First-principles data

## B1 tantalum(IV) carbide, Al dopant on a Ta site (Al_Ta), 1 in 16
r2SCAN results
remark: doubtful
substitution energy E_sub: 1.7 eV

## OsCd2C6N6 (P-31m), S substituting for N, 1 in 18
HSE06 results
theoretical width of the largest electronic gap close to EF: 2.020 eV
theoretical energy gap between occupied and unoccupied states: 1.432 eV
total spin moment per cell: 1 Bohr magnetons
maximum site-projected spin moment: 0.357 Bohr magnetons

## platinum(IV) selenide (R-3m, no. 166), Rh dopant on a Pt site (Rh_Pt), 1 in 8
r2SCAN+rVV10 results
substitution energy E_sub: -0.1 eV

## HfZrFe4 (F-43m), neutral Hf vacancy, 24-atom cell
r2SCAN-L results
electronic DOS in a window of about ±0.4 eV centered on the Fermi energy: 0.775 states/eV per atom
degree of spin polarisation around EF: -14.88 %
total spin moment per cell: 26.17 Bohr magnetons
maximum site-projected spin moment: 2.226 Bohr magnetons

## FeCoNi4S8 (I-4m2, no. 119), neutral S-site vacancy (V_S) (next to 1 Fe and 3 Ni), 28-atom cell
LDA results
remark: doubtful: the result may owe much to the strain of another method's geometry
total spin moment per cell: 2.515 Bohr magnetons
maximum site-projected spin moment: 2.290 Bohr magnetons

## MgBiS2Br (C2/m, no. 12), (100) face, 18.9 Å film
HSE06 results
E_surf: 0.3 J/m^2

## La3Co2Ni4 (C2/m, no. 12), (010) face, 5.9 Å film
PET-OMat-S (machine-learned potential) results
E_surf: 1.3 J/m^2

## CoCuInBi (Pmc21, no. 26), (010) face, 16.4 Å film
BEEF-vdW results
E_vac − EF: 4.4 eV